formula	symmetry	system	theory	DOS near EF (about ±0.2 eV) [states/eV per atom]
Rh3Pt (100) surface	I4/mmm	thickness t = 9.5 Å	LDA	1.791